YIrZn (P31m), neutral Y-on-Ir antisite (next to 3 Y and 6 Zn), 27-atom cell by TM → D(E) averaged from about 0.4 eV below to about 0.4 eV above EF 0.604 states/eV per atom
tetragonal Ti2Te (I4/mmm) by r2SCAN → D(E) averaged from about 0.4 eV below to about 0.4 eV above EF 0.806 states/eV per atom
tetragonal MnPtCu2 (I4/mmm) by HSE06 → D(E) averaged from about 0.4 eV below to about 0.4 eV above EF 0.265 states/eV per atom, spin polarization P close to the Fermi level -22.73 %, highest spin magnetic moment among all atomic sites 4.370 μ_B
tetragonal FeAl3Si2 (I4cm), neutral Fe vacancy, 24 atoms per supercell by mBEEF → D(E) averaged from about 0.4 eV below to about 0.4 eV above EF 0.317 states/eV per atom
VFePt2 (P4/mmm) by LDA (remark: doubtful) → D(E) averaged from about 0.4 eV below to about 0.4 eV above EF 0.874 states/eV per atom, spin polarization P close to the Fermi level -60.53 %, highest spin magnetic moment among all atomic sites 2.055 μ_B
trigonal Mg3AuAg2 (P-3m1) by HSE06 → D(E) averaged from about 0.4 eV below to about 0.4 eV above EF 0.233 states/eV per atom
tetragonal CaAgCu4 (I-4m2) by HSE06 → D(E) averaged from about 0.4 eV below to about 0.4 eV above EF 0.325 states/eV per atom, shear modulus (VRH average) 25.87 GPa, aggregate Young's modulus Y (VRH) 70.08 GPa, second-order elastic constant C11 112.6 GPa, second-order elastic constant C12 62.85 GPa, second-order elastic constant C13 64.86 GPa
tetragonal Sc2Pt10SiGe (I4/mmm) by r2SCAN+rVV10 → D(E) averaged from about 0.4 eV below to about 0.4 eV above EF 0.344 states/eV per atom, ΔH_mix relative to ScPt5Si (P4/mmm) and ScPt5Ge (P4/mmm) 3.782 meV per atom
trigonal ZrNb2Si2C5 (P3m1), B-on-C substitution (next to 4 Nb), substituted fraction x = 1/20 by HSE06 → D(E) averaged from about 0.4 eV below to about 0.4 eV above EF 0.186 states/eV per atom
tetragonal Co3Ni4 (I4/mmm) by r2SCAN → D(E) averaged from about 0.4 eV below to about 0.4 eV above EF 0.938 states/eV per atom, spin polarization P close to the Fermi level -71.95 %, highest spin magnetic moment among all atomic sites 1.979 μ_B
monoclinic GeSiC3 (Cm), neutral Ge-on-Si antisite, 50 atoms per supercell by HSE06 → D(E) averaged from about 0.4 eV below to about 0.4 eV above EF 0.059 states/eV per atom
trigonal HfTaSnS6 (P3m1), neutral Ta vacancy, 36 atoms per supercell by rVV10 → D(E) averaged from about 0.4 eV below to about 0.4 eV above EF 0.221 states/eV per atom